Formula	Symmetry	System	Theory	Remark	Result
reaction TaH(NH2)Cp2* → Ta(NH2)Cp2* + H* on N-terminated ε-TaN(10-11)	-	-	rev-vdW-DF2	this method puts whole depositions too far uphill; an adsorbate's ring lies on the surface, and has nearly left its metal	ΔE_rxn (species adsorbed separately) -0.54 eV
substitutional nitrogen impurity (N_O) in an amorphous oxide of Ga and Zn in the atomic ratio 1:2	-	at an O site originally bonded to Ga at 1.89 Å, Ga at 1.95 Å, Zn at 2.09 Å, Zn at 2.15 Å, Fermi level at the conduction band minimum, against ½N2 and ½O2	hybrid DFT (HSE06)	a learned potential made the glass; not checked against measurements, and a related check on crystals missed; one site in one model; may include the glass's own relaxation	charged-state formation energy (q = +1) 4.91 eV; charged-state formation energy (q = -1) 3.09 eV
clean NiSi(010) slab (Miller indices referred to the Pnma cell with b shortest)	-	N atom (bonded to 2 C and Zr, and to Si of the surface; one of 2 alike) of intact adsorbed Zr(NEtMe)4, coverage 0.44 per nm²	r2SCAN ΔSCF on r2SCAN+rVV10 geometries	not checked against measurements; the thin slab distorts; the surface is metastable, as it has a lower form; partly dissociated, with a bond stretched by over 18%	core-level N 1s binding-energy shift (relative to N bonded to 2 C and Zr in gaseous Zr(NEtMe)4, after adding the adsorbate-free surface's work function) 0.96 eV; initial-state part of the N 1s shift (relative to N bonded to 2 C and Zr in gaseous Zr(NEtMe)4, after adding the adsorbate-free surface's work function) 2.85 eV; final-state (screening) part of the N 1s shift (relative to N bonded to 2 C and Zr in gaseous Zr(NEtMe)4, after adding the adsorbate-free surface's work function) -1.89 eV
rutile SnO2	-	migration of the N interstitial, path: the lowest for long-range travel along one line, charge +1	DFT (r2SCAN)	a change of spin could lower the barrier; not checked against measurements	migration barrier 1.32 eV
4H-SiC (P63mc) with Bi on 0.781% of the Si sites (3.8×10²⁰ cm⁻³)	-	periodic array of neutral dopants, site beside 4 C (quasi-cubic), at the undoped r2SCAN lattice, site symmetry 3m, no spin-orbit coupling	LAK on r2SCAN geometries	not checked against measurements; another form is close in energy, and other methods may prefer it; other states lie between the host-like edges	energy separation of filled and empty bands in the doped crystal at the calculated k-points 0.049 eV
baddeleyite-type HfO2	-	pair made of a Lu-for-Hf substitution and a Si-for-Hf substitution, charge -1	DFT (r2SCAN)	-	net Bader charge of one oxygen atom located 3.1 Å from the centre of the defect -1.30 e; net Bader charge of one oxygen atom located 3.4 Å from the centre of the defect -1.37 e; net Bader charge of one oxygen atom located 3.7 Å from the centre of the defect -1.31 e; net Bader charge of one oxygen atom located 3.8 Å from the centre of the defect -1.37 e; net Bader charge of one hafnium atom located 3.8 Å from the centre of the defect 2.64 e; net Bader charge of one oxygen atom located 3.9 Å from the centre of the defect -1.30 e
Al3Y	No. 194	pair made of a N interstitial defect and an Y vacancy defect	DFT-PBEsol	not checked against measurements; only metastable, as the same atoms are lower as a pair	defect formation energy relative to the lowest-energy N site at the Al-rich limit where a native defect becomes spontaneous 0.84 eV; defect formation energy relative to the lowest-energy N site at the Y-rich limit where a native defect becomes spontaneous 3.89 eV; formation energy relative to the most stable N site, at the midpoint of the chemical potential range 2.36 eV
adsorbate-free Ir(111)	-	band of the bend of CH bonded to two C and Ru (the 5th highest in wavenumber of 5 such; 3 modes per cell) at the reacting site after the step Ru(EtCp)2 → C14H17Ru* + H* (Ru(EtCp)2 dissociates at a C-H bond of an ethyl's CH3), 1.0 nm² cell	r2SCAN+rVV10	not checked against measurements; the product may have lower forms	IR intensity per cell from the dynamic dipole normal to the surface 12 km/mol